First-principles data

formula, symmetry, system, theory, remark, result
monoclinic HfO2, P21/c, "N on O's site next to interstitial Cu, charge -1, spin 1/2, on the O site with 4 Hf at a mean 2.20 Å, about C1 symmetry, nucleus: O with 1 Cu at 1.97 Å and 3 Hf at 2.10 to 2.20 Å, 1.97 Å from the atom with the most spin", r2SCAN on HSE06 geometries, this charge is never the stable one, e²qQ/h for ¹⁷O -2.00 MHz; net unpaired spin inside the atomic Voronoi polyhedron 0.066 electrons
α-cristobalite SiO2(101) with a single-silanol density of 4.9 nm⁻², -, "reaction Si-O-H* + SiH3(NiPr2) → Si-O-SiH3* + HNiPr2 (next cycle's ligand exchange; following O-H* + SiCl4 → O-SiCl3* + HCl and then O-SiCl3* + H2O → O-SiCl2(OH)* + HCl and then O-SiCl2(OH)* + H2O → O-SiCl(OH)2* + HCl and then O-SiCl(OH)2* + H2O → O-Si(OH)3* + HCl; the grafted Si is bonded to one O of the surface), slab area 1.63 nm² per cell", r2SCAN+rVV10, the saddle covers only part of the step; so low a frequency is only rough, TS imaginary frequency (lower bound) 52 1/cm